r2SCAN gives ErSbO$_4$ (space group P$\bar{1}$, #2) an E$_f$ of -2.7 eV per atom.

r2SCAN gives Mn$_5$Fe (space group C2/m, #12) a density of 6.82 g/cm3, a decomposition energy (negative if stable) of 24 meV/atom, an E$_{coh}$ of 3.44 eV per atom and an electronic DOS g(E$_F$) of 0.65 per eV per atom.